Computed values

According to r2SCAN, a Ga atom (bonded to 5 O; to 4 O without the defect; 2.38 Å from the defect) at interstitial H (charge -1; as a hydroxyl; nearest metals Ga at 2.4 Å, Ga at 2.6 Å, Ga at 2.6 Å, Ga at 2.7 Å and Ga at 2.8 Å) in amorphous-phase Ga2O3 (remark: such values missed their lab check; a learned potential made the glass; metals trap two of the electrons; includes a lasting rearrangement of the glass) has a quadrupole interaction constant C_Q of the ⁷¹Ga nucleus of 19.1 MHz and a η (EFG) of 0.47. At the rev-vdW-DF2 level, the reaction Al(CH3)3* → Al(CH3)2* + CH3* on Rh(111) precovered with 1.3 hfac per nm² (1.57 nm² cell, hfac: hexafluoroacetylacetonate) shows an Al–C distance in the transition state, breaking bond of 2.96 Å, a rigid-slab imaginary frequency at the first-order saddle point, given as a positive number of 87 cm-1, a net charge on the adsorbate at the saddle point (Bader partitioning) of 0.95 e and a ZPE correction to E_a,fwd of 0.00 eV. According to RPBE//rev-vdW-DF2, the reaction Si3H8* → SiH3SiH2SiH2* + H* on Si-terminated CoSi2(111) precovered with 2.7 Me-amd per nm² (1.49 nm² cell, Me-amd: N,N'-dimethylacetamidinate) (remark: the layer has a lower arrangement that the search missed) has an apparent activation energy relative to the gas-phase reactant of 2.12 eV. According to r2SCAN+rVV10, tetragonal (P4mm) PbZr0.5Ti0.5O3(001) sandwiched between short-circuited Ir(001) electrodes (17 cation planes thick, ending in (Zr,Ti)O2, ordered alloy, fcc Ir strained to fit the film, abrupt single-domain model) (remark: not checked against measurements; carriers spilled into the film in r2SCAN+rVV10, so barriers and fields reflect a pinned band edge, not the interface) has an out-of-plane polarisation at the film centre normalised to the bulk value of 90 %.